Simulation summary

| Compound | Space group | Method | Result |
|---|---|---|---|
| Cu2HgGeTeS3 | Cm | HSE06 hybrid DFT | calculated band-gap energy 0.91 eV |
| Ir3 Pt1 | R-3m | r2SCAN, from the optical spectrum | free-carrier plasma frequency ωp 7.95 eV |